DFT results

Q: What does DFT-r2SCAN give for an In atom (bonded to 5 O; 4.00 Å from the defect) at interstitial H (charge -1; as H on metal; nearest metals In at 2.0 Å, In at 2.0 Å, Zn at 2.4 Å, Zn at 2.8 Å and In at 3.6 Å) in amorphous In-Ga-Zn-O (In:Ga:Zn = 5:1:3) (remark: not checked against measurements; a learned potential made the glass; usually not the lowest form at this charge; without the cell's charged background, about 0.2 eV higher per unit of positive charge; with the core hole its sign may differ)?
A: The initial-state contribution to the In 1s binding energy shift from the average over In atoms in the defect-free film is -0.33 eV and the initial-state In 1s core-level shift (CLS) from the same atom's binding energy in the pristine structure is 0.08 eV.

Task: estimate the optB88-vdW//rev-vdW-DF2 result for SiCl2CH3* → CH3* + SiCl2* on Ni/Si-terminated NiSi(111) (remark: the same calculation in rev-vdW-DF2 missed its lab check).
Answer: forward activation barrier from the adsorbed reactant 1.08 eV

Q: What does B2GP-PLYP-D3(BJ)//ωB97X-D3(BJ) give for gaseous CoH2 (name: cobalt dihydride) (remark: not checked against measurements; lacks the spin-orbit correction)?
A: The vertical IP is 9.99 eV.

Q: What does r2SCAN+rVV10 give for an F atom (in F3Si; bonded to Si) of reacted SiF4 (split into F3Si (on W) and F (on W)) on clean W(110) surface (surface concentration Γ = 0.88 nm⁻²) (remark: other products may be lower)?
A: The length of the F–Si bond is 1.58 Å and the height above the topmost non-hydrogen atom of the adsorbate-free surface is 3.6 Å.

Q: What does DFT-r2SCAN give for an isolated [110] nanowire with a diameter of 1 nm, made of Al (Fm-3m, No. 225) (temperature 300 K, axial current flow, 14 atoms in the 1D unit cell) (remark: not checked against measurements)?
A: The ballistic conductance at E − E_F = -0.2 eV is 16.4 G₀, the ballistic conductance at E − E_F = -0.1 eV is 16.1 G₀, the ballistic conductance at E − E_F = +0.1 eV is 16.2 G₀ and the ballistic conductance at E − E_F = +0.2 eV is 17.7 G₀.

Q: What does r2SCAN ΔSCF on r2SCAN+rVV10 geometries give for an N atom (in C6H4N3; bonded to N and C; accepting an H bond from O) of reacted benzotriazole (split into C6H4N3 (on Zr) and H (on O)) on hydroxylated m-ZrO2(-111) at a bridging OH coverage of 4.5 nm⁻² (surface concentration Γ = 0.75 nm⁻²) (remark: not checked against measurements; other products may be lower)?
A: The core-level N 1s binding-energy shift (relative to N bonded to N and C in gaseous benzotriazole) is -1.10 eV, the initial-state part of the N 1s shift (relative to N bonded to N and C in gaseous benzotriazole) is 0.42 eV and the final-state (screening) part of the N 1s shift (relative to N bonded to N and C in gaseous benzotriazole) is -1.52 eV.

Task: estimate the DFT-r2SCAN result for a nearest-neighbor N_{O}–V_{O} pair in c-In2O3 (ground-state configuration in each charge state) (remark: not checked against measurements).
Answer: algebraically smallest eigenvalue of P_ij, the elastic dipole tensor, in the +1 charge state with E_F at the valence-band edge (positive if the crystal expands) 2.7 eV, second-largest principal value of the elastic dipole tensor P_ij at q = +1 with the Fermi level at the valence band edge (positive sign for expansion) 4.4 eV and P_1 in the +1 charge state for E_F = E_v (elastic dipole principal values ordered P_1 ≥ P_2 ≥ P_3, positive for dilatation of the crystal) 6.6 eV

Q: What does DFT-HSE06 give for B-for-P substitution in suspended monolayer black phosphorus (remark: a charge is only barely stable)?
A: The thermodynamically stable charge state with the Fermi level at mid-gap is 0.00 e, the highest thermodynamically stable charge state is 0.00 e and the smallest stable q (signed) is -1 e.

Task: estimate the ωB97M-V//ωB97X-D3(BJ) result for the gas-phase abstraction reaction of H atoms with MoCl4 to give MoCl3 and HCl (remark: this method missed its lab check on transition metals' reaction enthalpies).
Answer: H(products) − H(reactants) at 298 K -110.5 kJ mol⁻¹, Gibbs free energy change for the reaction at 100 °C and 1 bar -127.5 kJ mol⁻¹, Gibbs free energy change for the reaction at 200 °C and 1 bar -131.9 kJ mol⁻¹, Gibbs free energy change for the reaction at 300 °C and 1 bar -136.1 kJ mol⁻¹ and Gibbs free energy change for the reaction at 400 °C and 1 bar -140.2 kJ mol⁻¹

Task: estimate the r2SCAN+rVV10 result for acetic acid adsorbed on α-cristobalite SiO2(101) with 4.9 F per nm² (molecular adsorption, coverage 0.61 nm⁻²) (remark: not checked against measurements).
Answer: E_ads (negative for stable adsorption) -0.55 eV

Task: estimate the rev-vdW-DF2 result for CH3CH(CH2)NCH(ads) → CH3CH(CH)NCH(ads) + H(ads) on CoAl(110) with mixed Al/Co termination.
Answer: length of the breaking C-H bond in the transition state 1.75 Å, modulus of the imaginary harmonic frequency of the transition structure on a rigid slab 717 cm-1, net Bader charge of the adsorbate at the transition state -1.74 e and ZPE correction to the forward barrier -0.15 eV

Q: What does DFT-PBEsol give for polar orthorhombic (Pca21) Hf0.5Zr0.5O2 with Te on 6.25% of the cation sites (stress-free, one quasi-random Hf15Zr15Te2O64 cell)?
A: The average low-frequency dielectric constant at constant strain is 25.5, the long-axis (a) static dielectric constant, strain-clamped is 23.4, the constant-strain static dielectric constant, b-axis component is 28.1 and the static k value along the polar c axis at fixed strain is 25.1.

Q: What does r2SCAN with HSE06 band edges give for the point defect Mo_{B} in BN (F-43m, No. 216)?
A: The maximum stable charge state, q_max is 2 e and the lowest value of q among the stable charge states is -1 e.

Task: estimate the PBE0-D3(BJ)/SMD//B3LYP-D4 with no outer waters result for the aqueous conversion of [Cr(C2H8N2)(H2O)4]³⁺ (octahedral, quartet, ligand bound by 2 amine N) to [Cr(C2H9N2)(OH)(H2O)4]³⁺ (octahedral, quartet, ligand bound by 1 amine N, protonated at amine N) (balanced by liquid water; ligand, in any protonation state: ethylenediamine) (remark: not checked against measurements).
Answer: standard Gibbs energy change at 25 °C 2.9 kJ mol⁻¹

Q: What does PBE0-D3(BJ)//ωB97X-D3(BJ) give for gaseous WH2⁺ (sextet, rearranged, cation of: tungsten dihydride)?
A: The electronic spin-state splitting E_quartet − E_sextet is 0.31 eV.

Q: What does DFT-r2SCAN give for boron-doped wurtzite GaN (8.33% of cation sites) ((0001)-oriented film at 0% epitaxial strain, biaxial, one Ga44B4N48 special quasirandom structure, uniform switching through the hexagonal layered (h-BN-type) phase)?
A: The ferroelectric polarization P_s along c, half of the total reversal 2P_s is 137.6 μC cm⁻².

Q: What does CCSD(T)//PBE0-D3(BJ) give for the gas-phase reaction WO2HCl → WO2 + HCl (remark: not checked against measurements)?
A: The molar enthalpy of reaction, Δ_rH_m, at 298 K is 352.7 kJ mol⁻¹.

Task: estimate the DFT-r2SCAN result for the point defect Pd_{C} in cubic diamond (C) (charge state +2).
Answer: Pd off-centering distance d_off 0.00 Å

Q: What does DFT-r2SCAN give for an added carbon atom in amorphous TaN (in one cell, at the most stable site, with nearby atoms Ta 2.15, Ta 2.17, Ta 2.18, Ta 2.20, Ta 2.22, Ta 2.35 Å away, without zero-point energy) (remark: not checked against measurements; a learned potential made the glass)?
A: The solution energy at the most stable site (per atom, from diamond) is -0.71 eV.

Task: estimate the PBEsol (partly with r2SCAN force constants) + T-matrix and Boltzmann transport result for the point defect O_{i} in GaAs (charge state -2, free-carrier scattering neglected, defect concentration 1 × 10²⁰ cm⁻³) (remark: the same calculation in r2SCAN missed its lab check on dopants that give free carriers; the defect's scattering is probably a little low).
Answer: mean phonon-defect scattering rate τ⁻¹ at a frequency of 0.5 THz 0.079 ns⁻¹, mean phonon-defect scattering rate τ⁻¹ at a frequency of 1 THz 1.6 ns⁻¹, mean phonon-defect scattering rate τ⁻¹ at a frequency of 1.5 THz 19 ns⁻¹, mean phonon-defect scattering rate τ⁻¹ at a frequency of 2 THz 86 ns⁻¹, mean phonon-defect scattering rate τ⁻¹ at a frequency of 3 THz 56 ns⁻¹ and mean phonon-defect scattering rate τ⁻¹ at a frequency of 4 THz 59 ns⁻¹

Q: What does HSE06 ΔSCF give for a Si atom (bonded to 3 Si at 2.35 to 2.39 Å; 3.7 Å from the defect's centre; 8.9 Å into the Si from the interface) at a Si vacancy (charge -2; 8.8 Å into the Si from the interface) in a stack of SiO2 on Si(001) (model 3) (remark: atoms' shifts narrowly missed their lab check; one small model of the interface; the carrier is trapped on other atoms nearby; the frozen core made Si's shifts 12% too large in test molecules; not converged with the cell's size)?
A: The Si 2p CLS vs. the average BE inside defect-free Si is -1.37 eV.

Q: What does ωB97M-V//ωB97X-D3(BJ) give for gaseous MoCp2Me2 (name: bis(cyclopentadienyl)dimethylmolybdenum) (remark: not checked against measurements)?
A: The vertical IP is 6.07 eV, the adiabatic IP is 5.84 eV and the adiabatic electron affinity (AEA) is 0.15 eV.

Q: What does r2SCAN-D4//ωB97X-D3(BJ) give for dissociative ionization of gaseous CF3SF5 by electron impact to give SF5 + CF3⁺ + 2 e⁻ (parent molecule: trifluoromethylsulfur pentafluoride) (remark: not checked against measurements)?
A: The thermodynamic threshold energy at 0 K is 11.58 eV.

Q: What does scalar-relativistic r2SCAN give for a free pair of neutral sulfur and cobalt atoms (most stable electronic state found within the spin-unrestricted approach)?
A: The N_α − N_β at R = 1.2 Å is 3, the N_α − N_β at R = 1.3 Å is 3, the N_α − N_β at R = 1.4 Å is 3, the N_α − N_β at R = 1.5 Å is 3, the N_α − N_β at R = 1.6 Å is 3 and the N_α − N_β at R = 1.8 Å is 3.

Q: What does HSE06-D3//r2SCAN+rVV10 give for MoF6 on a fluorinated β-Ga2O3(010) slab with 2.9 terminal and 8.7 bridging F per square nanometre (molecular adsorption, coverage 0.73 nm⁻²) (remark: not checked against measurements; the surface is metastable, as it has a lower form)?
A: The E_ads (negative for stable adsorption) is -0.81 eV.

Task: estimate the ωB97M-V/C-PCM//B3LYP-D4 result for the aqueous cleavage of the Si-Si bond of Si(OH)2F-SiH3 (a cluster model of silicon) by HF (3 further explicit waters, etchant at 1 mol/L, an alternative to the lowest path found, associative path) (remark: this method missed its lab check).
Answer: Gibbs energy of activation at 25 °C taken as the largest increase from the reactants or any preceding minimum 100.5 kJ mol⁻¹

Q: What does harmonic transition-state theory on optB88-vdW//rev-vdW-DF2 give for the reaction Rh(acac)3* → Rh(CH3C(O)CHC(CH2)O)(acac)2* + H* on Rh(111) precovered with 5.1 O per nm² (1.57 nm² cell, acac: acetylacetonate) (remark: the same calculation in rev-vdW-DF2 missed its lab check on clean surfaces' barriers; may be too fast, as any rise to the separated fragments isn't counted)?
A: The decadic logarithm of the forward rate coefficient in s⁻¹ at 200 °C is 9.1, the decadic logarithm of the forward rate coefficient in s⁻¹ at 300 °C is 9.8 and the decadic logarithm of the forward rate coefficient in s⁻¹ at 400 °C is 10.3.

Q: What does LAK on r2SCAN geometries give for an O atom (bonded to 3 In and 1 Zn; to 2 In and 1 Zn without the defect; 3.92 Å from the defect) at an O vacancy holding one H (charge -1; as H on metal; the missing O was bonded to 3 In and 1 Ga; nearest metals Ga at 1.9 Å, In at 2.6 Å, In at 2.7 Å, In at 3.1 Å and Ga at 3.2 Å) in InGaZnO4 in a low-density amorphous state at 5.53 g/cm³ (remark: such values missed their lab check; a learned potential made the glass; metals trap two of the electrons, and in HSE06 such forms are almost never as stable as charge +1; includes a lasting rearrangement of the glass; the sign means little, as η is near 1)?
A: The ¹⁷O C_Q is -2.38 MHz.

Q: What does scalar-relativistic CCSD(T) give for a free pair of neutral nitrogen and cobalt atoms (classical trajectories on the repulsive branch of the lowest potential curve found, at the stated c.m. energy) (remark: not checked against measurements; less sure, as one determinant describes the pair poorly)?
A: The σ_m at 1000 eV is 0.550 Å² and the σ_m at 3000 eV is 0.231 Å².

Task: estimate the PBEsol + Boltzmann transport result for L12 Al3Li(111) with 8.1 O atoms per nm², deposited at random and annealed (mean of 2 samples, 111 Å² surface cell) (remark: the same calculation in r2SCAN missed its lab check on pure metals).
Answer: 1 − p, with p the Fuchs specularity parameter (0 for specular reflection) 0.896 and thickness-normalized surface resistivity contribution, Δρ·t per surface, thick film 12.67 μΩ cm nm

Task: estimate the r2SCAN with HSE06 band edges result for the point defect Ni_{Al} in rhombohedral AlF3 (remark: such peaks were too low in GaN; this method missed its lab check on levels).
Answer: vertical emission energy for radiative electron capture by the 0 state 5.40 eV

Task: estimate the DFT-PBEsol result for Zn and V co-doped wurtzite AlN (16.7% and 8.33% of cation sites, respectively) (unstressed single-domain crystal, disorder represented by a single Al36Zn8V4N48 quasirandom cell) (remark: the same calculation in r2SCAN+rVV10 missed its lab check; the gap is narrow, which makes responses unsure).
Answer: piezoelectric coefficient d33 6.6 pm/V, piezoelectric coefficient d31 -2.7 pm/V, piezoelectric coefficient d15 -2.8 pm/V and effective d33,f of a film clamped by its substrate, along c 4.69 pm/V